{"compound": "trigonal BaCCd2Se", "space_group": "#156", "method": "DFT (PBE)", "B0 [GPa]": 49}
{"compound": "orthorhombic ordered Cd0.5Zn0.5Te", "space_group": "#26", "method": "DFT (PBE)", "B0 [GPa]": 39}
{"compound": "tetragonal Cs2I3Rb", "space_group": "#139", "method": "DFT (PBE)", "B0 [GPa]": 9}
{"compound": "monoclinic ordered Sc2Se1.5Te1.5", "space_group": "#5", "method": "PET-OMAD-S (machine-learned potential)", "B0 [GPa]": 32}
{"compound": "monoclinic SnTe8TiZr2", "space_group": "#10", "method": "MACE-MPA-0 (machine-learned potential)", "B0 [GPa]": 11}
{"compound": "trigonal ordered W0.5Mo0.5Se1.75Te0.25", "space_group": "#156", "method": "PET-MAD-S 1.6+D3(BJ) (machine-learned potential)", "B0 [GPa]": 41}
{"compound": "Al2PAs", "space_group": "P-4m2", "method": "DFT (PBEsol)", "B0 [GPa]": 79}
{"compound": "trigonal C2SiV", "space_group": "#156", "method": "PET-OMat-S (machine-learned potential)", "B0 [GPa]": 195}